Task: estimate the DFT-PBE result for the (001) surface of In in Cmce (7.6 Å film) (remark: doubtful: it includes the strain energy of another functional's geometry).
Answer: surface energy 0.17 J/m^2
In the lab, In (I4/mmm) shows a mean surface energy of 0.674 J/m² (high temperature, near melting point).

Q: What does DFT-PBEsol give for the (010) surface of HfSnO4 in P21/c (7.2 Å film)?
A: The surface energy is 1.40 J/m^2.

Task: estimate the PET-OMat-S (machine-learned potential) result for the (001) face of FeCo4 in Immm (18.9 Å thick layer).
Answer: surface energy 2.42 J/m^2

Task: estimate the PBE+D4 result for the (110) surface of GaB2As3 in Cmc21 (5.4 Å film) (remark: doubtful: it includes the strain energy of another functional's geometry).
Answer: surface energy 1.14 J/m^2

Q: What does DFT-PBEsol give for the (010) face of orthorhombic InS in Pnnm (16.0 Å thick layer)?
A: The surface energy is 0.79 J/m^2.

Task: estimate the DFT-PBEsol result for the (001) face of Pt2Al9 in P21/c (8.8 Å thick layer).
Answer: surface energy 1.43 J/m^2

Task: estimate the DFT-PBEsol result for the (11-20) face of Sn2SSe in R-3m (6.2 Å thick layer).
Answer: surface energy 0.55 J/m^2

Task: estimate the DFT-PBE result for the (001) face of rock-salt ZrN (11.5 Å thick layer).
Answer: surface energy 1.37 J/m^2

Q: What does PET-OMat-S (machine-learned potential) give for the (111) surface of Ni3Si in Pm-3m (10.0 Å film)?
A: The surface energy is 1.87 J/m^2.

Task: estimate the DFT-PBE result for the (001) face of Ta2NbGe6 in C222 (13.6 Å thick layer).
Answer: surface energy 1.76 J/m^2

Task: estimate the DFT-PBE result for the (110) face of PbSn4SeTe4 in I4mm (9.6 Å thick layer).
Answer: surface energy 0.13 J/m^2

Q: What does SevenNet-l3i5 (machine-learned potential) give for the (11-20) face of BeZnO2 in P3m1 (7.4 Å thick layer)?
A: The surface energy is 0.47 J/m^2.

Task: estimate the DFT-PBEsol result for the (010) surface of Ta2NbN3 in Amm2 (7.3 Å film).
Answer: surface energy 3.37 J/m^2

Task: estimate the DFT-PBE result for the (0001) face of beta-Si3N4 (4.4 Å thick layer).
Answer: surface energy 2.83 J/m^2
Measurements on Si3N4 (phase not stated) find a mean surface energy of 1.8 J/m² (clean powder).

Task: estimate the optB88-vdW result for the (10-10) face of Cd3SSe2 in P-3m1 (3.4 Å thick layer) (remark: doubtful: it includes the strain energy of another functional's geometry).
Answer: surface energy 0.50 J/m^2

Q: What does PET-OMat-S (machine-learned potential) give for the (001) face of B1 TaC (17.9 Å thick layer)?
A: The surface energy is 1.19 J/m^2.
In experiments on TaC (phase not stated), the mean surface energy is 1.29 J/m² (1373 K).

Task: estimate the PET-OMat-S (machine-learned potential) result for the (101) face of Ta2Co in I4/mcm (7.7 Å thick layer).
Answer: surface energy 2.61 J/m^2

Q: What does DFT-PBE give for the (11-20) surface of SnGeTe2 in R3m (8.6 Å film) (remark: doubtful: it includes the strain energy of another functional's geometry)?
A: The surface energy is 0.17 J/m^2.

Q: What does DFT (r2SCAN) give for the (001) face of RuNi2Si6 in Immm (17.4 Å thick layer) (remark: doubtful: it includes the strain energy of another functional's geometry)?
A: The surface energy is 1.81 J/m^2.

Q: What does WC give for the (001) face of Cu2MnSn in Cmcm (6.5 Å thick layer) (remark: doubtful: it includes the strain energy of another functional's geometry)?
A: The surface energy is 1.35 J/m^2.

Task: estimate the PW91 result for the (100) face of BaSrRuO4 in I4mm (5.8 Å thick layer) (remark: doubtful: it includes the strain energy of another functional's geometry).
Answer: surface energy 1.03 J/m^2

Task: estimate the DFT-PBE result for the (11-20) face of AuCuSnBi in P3m1 (4.4 Å thick layer).
Answer: surface energy 0.46 J/m^2

Task: estimate the PET-OMat-S (machine-learned potential) result for the (11-20) surface of CdSnSb2 in R3m (4.6 Å film).
Answer: surface energy 0.28 J/m^2

Task: estimate the DFT-PBEsol result for the (010) surface of Na2Ag3Cl5 in C2/m (7.9 Å film).
Answer: surface energy 0.29 J/m^2

Task: estimate the DFT-PBE result for the (110) face of LiCuO in I4/mmm (6.0 Å thick layer).
Answer: surface energy 0.31 J/m^2

Q: What does vdW-DF give for the (110) face of D1a WNi4 (12.0 Å thick layer) (remark: doubtful: it includes the strain energy of another functional's geometry)?
A: The surface energy is 2.62 J/m^2.

Task: estimate the DFT (r2SCAN) result for the (010) face of CSi2N4 in P21/m (6.9 Å thick layer) (remark: doubtful: the cell isn't fully relaxed).
Answer: surface energy 1.92 J/m^2

Q: What does MACE-MPA-0 (machine-learned potential) give for the (101) face of TeO2 in P43212 (8.1 Å thick layer)?
A: The surface energy is 0.31 J/m^2.

Q: What does DFT-PBE give for the (110) face of cubic CdSe in F-43m (11.0 Å thick layer)?
A: The surface energy is 0.28 J/m^2.

Task: estimate the DFT-PBEsol result for the (100) surface of TiVO4 in Cmmm (6.4 Å film).
Answer: surface energy 0.34 J/m^2

Task: estimate the DFT-PBEsol result for the (100) surface of SrCaH4 in Pmn21 (9.3 Å film) (remark: doubtful: it includes the strain energy of another functional's geometry).
Answer: surface energy 0.66 J/m^2

Q: What does rSCAN give for the (11-20) face of Cu2SeBr in R3m (3.9 Å thick layer) (remark: doubtful: it includes the strain energy of another functional's geometry)?
A: The surface energy is 0.31 J/m^2.